## SrSn2Sb2 (P-3m1)
r2SCAN results
enthalpy of formation: -0.32 eV/atom

## Nb2ZrCN2 (P3m1)
PET-OMat-S (machine-learned potential) results
enthalpy of formation: -1.03 eV/atom

## Rb4I3F (Pm-3m)
r²SCAN+D3(BJ) results
remark: doubtful: it includes the strain energy of another functional's geometry
enthalpy of formation: -2.02 eV/atom

## InAl2NAs2 (I-4m2)
PET-OMat-S+D3(BJ) (machine-learned potential) results
enthalpy of formation: -0.35 eV/atom

## B2 cobalt aluminide (Pm-3m)
PBEsol results
enthalpy of formation: -0.62 eV/atom
experimental value: formation enthalpy -108 kJ/mol

## Cu3Au-type Ag3Au
PBE results
enthalpy of formation: -0.04 eV/atom

## ordered Nb0.75Ta0.25N (P-6m2)
r2SCAN results
enthalpy of formation: -1.30 eV/atom

## MoVC (P3m1)
r2SCAN results
enthalpy of formation: -0.39 eV/atom

## Nb2RuC (P6_3/mmc)
AM05 results
remark: doubtful: it includes the strain energy of another functional's geometry
enthalpy of formation: -0.36 eV/atom

## Al3NP2 (P3m1)
LDA results
enthalpy of formation: -0.67 eV/atom

## TaVC2 (R3m)
PET-OMat-S (machine-learned potential) results
enthalpy of formation: 0.02 eV/atom

## Ag2CuAl (I-4m2)
r2SCAN results
enthalpy of formation: -0.02 eV/atom

## ordered Rb0.25Na0.75Br (Pm-3m)
PBEsol results
enthalpy of formation: -1.65 eV/atom

## KS3Br (R3m)
SevenNet-l3i5 (machine-learned potential) results
enthalpy of formation: -0.29 eV/atom

## WMoC (P3m1)
WC results
remark: doubtful: it includes the strain energy of another functional's geometry
enthalpy of formation: -0.08 eV/atom

## ordered AlAs0.75P0.25 (P-43m)
PET-OMAD-S (machine-learned potential) results
enthalpy of formation: -0.46 eV/atom